DFT results

r²SCAN+rVV10 run on a shorted capacitor of tetragonal (P4mm) PbTiO3 (001) between Pt(001) electrodes, 21 cation planes thick, ending in TiO2, fcc Pt strained to fit the film, abrupt single-domain model, planes counted from the interface that the polarization points away from (remark: not checked against measurements) finished: layer-resolved out-of-plane cation–anion polar shift (cation layer 13) = 0.32 Å, layer-resolved out-of-plane cation–anion polar shift (cation layer 14) = 0.44 Å, layer-resolved out-of-plane cation–anion polar shift (cation layer 15) = 0.33 Å, layer-resolved out-of-plane cation–anion polar shift (cation layer 16) = 0.44 Å, layer-resolved out-of-plane cation–anion polar shift (cation layer 17) = 0.33 Å, layer-resolved out-of-plane cation–anion polar shift (cation layer 18) = 0.44 Å